DFT results

InGa2BP4 (No. 160), on the lattice of InGa2BAs4; r2SCAN-L; computed smallest direct gap: 0.167 eV
MnRhPtSn (No. 216); DFT-PBEsol (remark: doubtful: the cell is unstable against strain in DFT); elastic constant C11: 118.4 GPa; elastic constant C12: 223.7 GPa; elastic constant C44: 79.93 GPa